First-principles data

Task: estimate the r2SCAN result for NNb in #189.
Answer: D(E) averaged from about 0.4 eV below to about 0.4 eV above E_F 0.155 states/eV per atom and maximum zone-centre phonon frequency ω_max of the modelled cell 665.8 cm⁻¹

Q: What does HSE06 give for CGaTi3 in #221?
A: The D(E) averaged from about 0.4 eV below to about 0.4 eV above E_F is 0.442 states/eV per atom.

Q: What does LDA give for In4AuSbAs4 in Imm2?
A: The D(E) averaged from about 0.4 eV below to about 0.4 eV above E_F is 0.387 states/eV per atom.

Q: What does PBEsol give for Cu2Ni in #63 (at the lattice parameters of TiCu2) (remark: doubtful: the average over energy may be far from the value at the Fermi level itself, and can even change the other way)?
A: The D(E) averaged from about 0.4 eV below to about 0.4 eV above E_F is 1.040 states/eV per atom.

Task: estimate the GAM result for V2CrMoPt8 in Fmmm (remark: not the ground state; doubtful).
Answer: D(E) averaged from about 0.4 eV below to about 0.4 eV above E_F 0.858 states/eV per atom, near-E_F spin polarization 11.90 % and highest spin magnetic moment among all atomic sites 2.737 μ_B

Q: What does vdW-DF2 give for CrMn3Ta2 in #166?
A: The D(E) averaged from about 0.4 eV below to about 0.4 eV above E_F is 1.308 states/eV per atom, the near-E_F spin polarization is 10.14 % and the highest spin magnetic moment among all atomic sites is 1.069 μ_B.

Q: What does HSE06 give for In5Si in #10?
A: The D(E) averaged from about 0.4 eV below to about 0.4 eV above E_F is 0.431 states/eV per atom.

Task: estimate the LDA result for C6Mo3Si2Ti in #156.
Answer: D(E) averaged from about 0.4 eV below to about 0.4 eV above E_F 0.446 states/eV per atom

Task: estimate the PBEsol result for CdGeO4Pb in #26 ((100) plane strained biaxially by +1.6%, remaining dimensions unchanged).
Answer: D(E) averaged from about 0.4 eV below to about 0.4 eV above E_F 0.137 states/eV per atom, elastic strain energy 2.681 meV/atom and average in-plane stress (tensile positive) 1.894 GPa

Q: What does HSE06 give for Ge2HfTiV2 in #107?
A: The D(E) averaged from about 0.4 eV below to about 0.4 eV above E_F is 0.410 states/eV per atom.

Task: estimate the OFR2 result for N3TiW2 in #155.
Answer: D(E) averaged from about 0.4 eV below to about 0.4 eV above E_F 0.332 states/eV per atom

Q: What does HSE06 give for Co2RhNi3Mg6 in Immm (+2% biaxial strain in the (001) plane, other dimensions held)?
A: The D(E) averaged from about 0.4 eV below to about 0.4 eV above E_F is 0.374 states/eV per atom, the elastic strain energy is 7.857 meV/atom and the average in-plane stress (tensile positive) is 4.474 GPa.

Q: What does rev-vdW-DF2 give for As2Bi2CdHg in #6?
A: The D(E) averaged from about 0.4 eV below to about 0.4 eV above E_F is 0.353 states/eV per atom.

Task: estimate the SOGGA11 result for MoNb3S8 in #160 ((0001) plane strained biaxially by +3%, remaining dimensions unchanged).
Answer: D(E) averaged from about 0.4 eV below to about 0.4 eV above E_F 0.698 states/eV per atom

Q: What does r2SCAN give for OSTe2Zn4 in #111?
A: The D(E) averaged from about 0.4 eV below to about 0.4 eV above E_F is 0.093 states/eV per atom and the mixing energy relative to Zn4OS3 and Zn4OTe3 in the P-43m structure is 44.78 meV/atom.

Task: estimate the HISS result for S3Se3Sn4Te2 in #156.
Answer: D(E) averaged from about 0.4 eV below to about 0.4 eV above E_F 0.144 states/eV per atom

Task: estimate the r2SCAN+SOC result for LuO4W in #13 (pressure: 10 GPa).
Answer: D(E) averaged from about 0.4 eV below to about 0.4 eV above E_F 0.414 states/eV per atom

Q: What does HISS give for Al4NiPdRu4 in #38?
A: The D(E) averaged from about 0.4 eV below to about 0.4 eV above E_F is 0.586 states/eV per atom.

Q: What does LDA give for BTi in #62?
A: The D(E) averaged from about 0.4 eV below to about 0.4 eV above E_F is 0.563 states/eV per atom.

Q: What does vdW-DF-C09 give for Se4TaV5 in #65?
A: The D(E) averaged from about 0.4 eV below to about 0.4 eV above E_F is 0.834 states/eV per atom.

Task: estimate the optB88-vdW result for B4Ca2NOZn4 in #65 (at the lattice parameters of Ca2Co4B4ON).
Answer: D(E) averaged from about 0.4 eV below to about 0.4 eV above E_F 0.216 states/eV per atom

Task: estimate the HSE06 result for Mg5Pd3ScZn3 in #44.
Answer: D(E) averaged from about 0.4 eV below to about 0.4 eV above E_F 0.323 states/eV per atom

Task: estimate the HSE06 result for In6AlN6Sb in R3m.
Answer: D(E) averaged from about 0.4 eV below to about 0.4 eV above E_F 0.085 states/eV per atom

Task: estimate the vdW-DF-C09 result for NbCoPd in Imm2.
Answer: D(E) averaged from about 0.4 eV below to about 0.4 eV above E_F 0.887 states/eV per atom

Task: estimate the PBEsol result for Cr2Ir5Au in I4/mmm.
Answer: D(E) averaged from about 0.4 eV below to about 0.4 eV above E_F 0.961 states/eV per atom, near-E_F spin polarization 45.26 %, G_VRH 185.9 GPa, modulus of elasticity (Hill average) 464.7 GPa, maximum zone-centre phonon frequency ω_max of the modelled cell 234.7 cm⁻¹ and highest spin magnetic moment among all atomic sites 2.041 μ_B

Task: estimate the HSE06 result for AlBW4 in #97.
Answer: D(E) averaged from about 0.4 eV below to about 0.4 eV above E_F 0.410 states/eV per atom, maximum zone-centre phonon frequency ω_max of the modelled cell 528.3 cm⁻¹ and mixing energy relative to W2B and W2Al in the I4/mcm structure 103.9 meV/atom

Task: estimate the rVV10 result for S5Se5Sn2Ti3 in #156 (pressure: 4 GPa).
Answer: D(E) averaged from about 0.4 eV below to about 0.4 eV above E_F 0.323 states/eV per atom

Task: estimate the PBEsol result for NZn in #216.
Answer: D(E) averaged from about 0.4 eV below to about 0.4 eV above E_F 0.707 states/eV per atom

Task: estimate the PBEsol result for MnIr3 in P2/m.
Answer: D(E) averaged from about 0.4 eV below to about 0.4 eV above E_F 1.050 states/eV per atom, maximum zone-centre phonon frequency ω_max of the modelled cell 258.2 cm⁻¹ and highest spin magnetic moment among all atomic sites 2.554 μ_B

Task: estimate the HISS result for Ca5NbO6 in #12 (remark: doubtful: a missing or small moment may come from starting with too little spin, or none).
Answer: D(E) averaged from about 0.4 eV below to about 0.4 eV above E_F 0.189 states/eV per atom

Q: What does LDA give for IrPtSi2Zr2 in #31?
A: The D(E) averaged from about 0.4 eV below to about 0.4 eV above E_F is 0.482 states/eV per atom.

Task: estimate the HSE12 result for CrTa4W in #123.
Answer: D(E) averaged from about 0.4 eV below to about 0.4 eV above E_F 0.750 states/eV per atom